Simulation summary

| Formula | Symmetry | Case | Method | Remark | Result |
|---|---|---|---|---|---|
| gaseous GeH3(OSiMe3) | - | name: (trimethylsiloxy)germane | G0W0@ωB97X-D3(BJ)//ωB97X-D3(BJ) | - | binding energy of the occupied level numbered 1 from the HOMO, degenerate sets counted once 10.3 eV; binding energy of the occupied level numbered 2 from the HOMO, degenerate sets counted once 10.6 eV; binding energy of the occupied level numbered 3 from the HOMO, degenerate sets counted once 11.8 eV; binding energy of the occupied level numbered 4 from the HOMO, degenerate sets counted once 13.1 eV; binding energy of the occupied level numbered 5 from the HOMO, degenerate sets counted once 13.2 eV; binding energy of the occupied level numbered 6 from the HOMO, degenerate sets counted once 13.6 eV |
| zinc-blende SiGe | F-43m | Ag on Si's site, an ordered alloy, charge -2, spin 1/2, about C1 symmetry, nucleus: Si with 4 Ge at 2.39 to 2.41 Å, 6.06 Å from the atom with the most spin | hybrid DFT (HSE06) | the isotropic part lacks core polarization | ²⁹Si isotropic hyperfine coupling constant -20.3 MHz; anisotropic ²⁹Si hyperfine constant b (A∥ = a + 2b) -3.20 MHz |
| wurtzite GaN | P63mc | O on N's site next to Sc on Ga's site, in its lowest form at each charge | DD-r²SCAN | not checked against measurements | lowest principal value of the elastic dipole tensor for q = +1, E$_F$ = E$_{VBM}$ (positive = expansive) 2.7 eV; intermediate principal value of the elastic dipole tensor (positive = expansive) for charge state +1, Fermi level at the VBM 8.9 eV; elastic dipole tensor, max. principal value (q = +1, E$_F$ at VBM, > 0 for expansion) 10.8 eV |
| intermetallic Ni$_2$AuSn$_4$ | R$\bar{3}$m | single-crystalline, (10$\bar{1}$0) top surface, in-plane current with I ⟂ [$\bar{1}$2$\bar{1}$0], specularity parameter p = 0 at all surfaces | r²SCAN + a Boltzmann size-effect model | not checked against measurements; its bulk resistivity comes from a calculation that missed its lab check | thin-film resistivity at 295 K and 5 nm thickness 53.5 micro-ohm cm; thin-film resistivity at 295 K and 10 nm thickness 36.5 micro-ohm cm; thin-film resistivity at 295 K and 20 nm thickness 27.3 micro-ohm cm |
| hydroxylated (101) surface of α-cristobalite SiO$_2$, 4.9 OH nm⁻², all single silanols | - | reaction O-H* + SbCl3 → O-SbCl2* + HCl (first ligand exchange), in-plane supercell area 1.63 nm² | transition-state theory on RPBE//r²SCAN+rVV10 | r2SCAN+rVV10 missed its lab check on barriers; this method's largest rise lies between other states | base-10 logarithm of the per-site rate (s⁻¹, per free site) of barrier crossing from the gas at 1 Torr and 100 °C -9.6; base-10 logarithm of the per-site rate (s⁻¹, per free site) of barrier crossing from the gas at 1 Torr and 200 °C -7.6; base-10 logarithm of the per-site rate (s⁻¹, per free site) of barrier crossing from the gas at 1 Torr and 300 °C -6.2; base-10 logarithm of the per-site rate (s⁻¹, per free site) of barrier crossing from the gas at 1 Torr and 400 °C -5.2 |
| pristine Ru(0001) | - | Pt atom (bonded to 4 C, and to 3 Ru of the surface) of intact adsorbed Pt(MeCp)Me3, adsorption density 0.99 nm⁻² | r²SCAN ΔSCF on r²SCAN+rVV10 geometries | its lab check passed, but had no case like this; partly dissociated, with a bond stretched by over 18%; its calibration, in a metal, may not carry over; at best metastable, as a reacted form is lower; less sure for a transition metal in a compound | Pt 4f7/2 BE (vs. E$_F$, one-point calibration to experiment) 72.32 eV |
| perovskite-type SrZrO$_3$ in which 1 Sr are replaced by La and 1 Sr by K, per 8 formula units | - | most stable configuration found, fully relaxed, Pm symmetry, pseudocubic a ≤ b ≤ c, clamped single-domain values at 0 K | DFT (LDA) | not checked against measurements; the cell is polar, so this may be a frozen ferroelectric's response | b-axis relative permittivity between −1 and +1 MV/cm 33.9; induced dipole moment per unit volume along b at 1 MV/cm (dielectrically stiffer sense) 2.91 μC/cm2; energy storage density at 1 MV/cm along b, in the stiffer direction 1.44 J/cm³; electric-field-induced polarisation under 1 MV/cm in the more polarisable sense of the b axis 2.92 μC/cm2; volumetric capacitive energy density at 1 MV cm⁻¹ along b, for the field sign giving the larger induced polarization 1.46 J/cm³ |
| adsorbed Al(CH$_3$CH(CH$_2$)CH$_3$)2Cl on the Al–Ru-terminated (110) surface of RuAl | - | - | rev-vdW-DF2 | - | ZPE change on adsorption -0.07 eV; net charge of the adsorbed species by Bader analysis 0.11 e; work function change upon adsorption at one adsorbate per 1.77 nm² -0.42 eV; largest harmonic frequency of the adsorbed species 3005 1/cm |